DFT results

compound; space group; system; method; workfunction [eV]
Ru2Co; P-6m2, no. 187; (11-20) face, 7.9 Å film; r2SCAN+rVV10; 4.37
CrB-type ScGa; -; (100) face, 15.8 Å film; r2SCAN+SOC; 3.75